{"formula": "Li4VBr6F", "sg": "#8", "xc": "r2SCAN+U+rVV10 shifted to the HSE06 gap", "long-wavelength limit of the optical refractive index n∞": 1.82, "clamped-ion dielectric permittivity ε(∞)": 3.30, "refractive index n (λ = 589 nm)": 1.88, "long-wavelength refractive-index anisotropy": 0.012, "refractive-index anisotropy at 589 nm": 0.024, "V-number": 16}